Computed values

At the DFT-PBEsol level, orthorhombic Ti5Ru (#65) shows a bulk modulus of 141 GPa. According to DFT-PBEsol, tetragonal WRuNi2 (#123) has a bulk modulus of 293 GPa. At the EAM (force field) level, tetragonal MoPt2Ag (#123) shows a bulk modulus of 156 GPa. According to DFT-PBEsol, rhombohedral Y3Ag3ZrTe8 (#166) has a bulk modulus of 49 GPa. At the PET-MAD-S 1.6 (machine-learned potential) level, rhombohedral ordered Ca0.5Sr0.5F (#166) shows a bulk modulus of 46 GPa. At the DFT-PBEsol level, rhombohedral Pb3Sn2S4Se (#160) shows a bulk modulus of 59 GPa. At the SevenNet-l3i5 (machine-learned potential) level, tetragonal Lu4NbV3Si4 (#121) shows a bulk modulus of 90 GPa. According to PET-OMAD-S (machine-learned potential), MgPt6Ag (Fm-3m) has a bulk modulus of 225 GPa. At the DFT-PBEsol level, rhombohedral B3AlP2As2 (#160) shows a bulk modulus of 121 GPa. At the hybrid DFT (HSE06) level, TiNbWAl (P4mm) shows a bulk modulus of 175 GPa. According to DFT-PBEsol, orthorhombic ordered Cs0.75Rb0.25Br0.75I0.25 (#38) has a bulk modulus of 12 GPa. According to DFT (r2SCAN), monoclinic Pb3Zn2Se2Te3 (#8) has a bulk modulus of 23 GPa. Experimentally, ZnSe (F-43m) at ambient pressure has a bulk modulus of 59 GPa (polycrystal, 298 K). According to DFT-PBEsol, wurtzite ZnSe (at 4 GPa) has a bulk modulus of 82 GPa. According to hybrid DFT (HSE06), cubic Hf3InN4 (#221) has a bulk modulus of 250 GPa. At the DFT-PBEsol level, tetragonal ScZrCuZn (#99) shows a bulk modulus of 104 GPa. At the DFT-PBEsol level, In5P2Sb3 (Imm2) shows a bulk modulus of 50 GPa. At the DFT-PBEsol level, rhombohedral La2YAlO6 (#148) shows a bulk modulus of 155 GPa. According to DFT-PBEsol, tetragonal ZrTi2B2 (#139) has a bulk modulus of 175 GPa. At the DFT-PBEsol level, rhombohedral Rb3LaCl6 (#148) shows a bulk modulus of 14 GPa. According to DFT-PBEsol, trigonal ordered ZnSe0.5Te0.5 (#156) has a bulk modulus of 57 GPa. According to SevenNet-0 (machine-learned potential), trigonal Co2Sn2Ge (#164) (remark: doubtful: it relaxed to a cell whose proportions differ from the given one's by over 8%) has a bulk modulus of 106 GPa. According to PET-MAD-S 1.6 (machine-learned potential), orthorhombic Cu2CdGeTe2Se2 (#42) has a bulk modulus of 54 GPa. At the DFT-PBEsol level, hexagonal ordered CsAgSe0.5Te0.5 (#187) shows a bulk modulus of 29 GPa. According to PET-OMAD-S (machine-learned potential), cubic Nb6PdAu (#200) has a bulk modulus of 178 GPa. At the MACE-MPA-0 (machine-learned potential) level, VCuAu2 (I-4m2) (remark: not the ground state) shows a bulk modulus of 133 GPa. According to PET-OMAD-S (machine-learned potential), hexagonal Ti4GeC2P (#187) has a bulk modulus of 167 GPa. According to DFT-PBEsol, orthorhombic ordered Mg0.5Hg0.5ThN2 (#25) has a bulk modulus of 102 GPa. According to PET-OMat-S (machine-learned potential), orthorhombic Ca2FeCo3Si4 (#21) has a bulk modulus of 108 GPa. According to DFT-PBEsol, SrMn2F6 (P-31m) has a bulk modulus of 66 GPa. At the DFT (r2SCAN) level, LaAuZn2Ga (I-4m2) shows a bulk modulus of 85 GPa. According to DFT-PBEsol, rhombohedral CsLuSeTe (#160) has a bulk modulus of 35 GPa. According to PET-OMAD-S (machine-learned potential), rhombohedral ordered Na0.5Rb0.5SrCl3 (#146) has a bulk modulus of 21 GPa.